DFT results

amorphous SiO2 with 4.1 OH per nm², bis(tert-butylimido)bis(dimethylamido)molybdenum adsorbed on a full inhibitor layer of (dimethylamino)trimethylsilane (bound by SiMe3(NMe2) + H* → SiC3H9* + C2H7N; 2.8 per nm²), less one molecule per cell,, 1.45 nm² cell, gas at 10 Pa by transition-state theory on rev-vdW-DF2//r²SCAN+rVV10 (remark: not checked against measurements; one patch of a glass that a learned potential made; the slab has a lower form; with estimated vibrations) -> log10(θ) at adsorption-desorption equilibrium for the intact molecule, 250 °C, reactions ignored -10.4
amorphous Si3N4 with 4.3 NH2 and 4.3 NH per 100 Å² of surface, trichloro(propyl)silane adsorbed, lateral cell area 1.16 nm², under 10 Pa of gas by transition-state theory on ωB97M-V//r²SCAN+rVV10 (remark: not checked against measurements; one patch of a glass that a learned potential made; the slab has a lower form) -> log10(θ) at adsorption-desorption equilibrium for the intact molecule, 250 °C, reactions ignored -7.0